With PBEsol ΔSCF on r2SCAN+rVV10 geometries, we obtain for a surface Ge atom (bonded to 3 Ge, and to Si of the adsorbate; level with the adsorbate-free surface's top heavy atom) beside the adsorbed product of the step Ge-H* + SiCl4 → Ge-SiCl3* + HCl on Ge(100)-(2×1), with one H on each dimer atom (coverage 0.78 per nm²) (remark: its lab check passed, but had no case like this; a 3p hole stands in for the 3d one; the product may have lower forms) an EB(Ge 3d5/2) (adsorbate-free surface E_vac = 0, calibrated to one experimental line) of 33.79 eV and a Ge 3d5/2 binding energy shift relative to the substrate peak of 0.09 eV.